DFT results

formula & case & functional & maximum O-Ti-O angle [deg] \\
\hline
gaseous Ti(OMe)4(NHMe2)⁻ & doublet, anion of: (dimethylamine)tetramethoxotitanium & ωB97X-D3(BJ) & 124 \\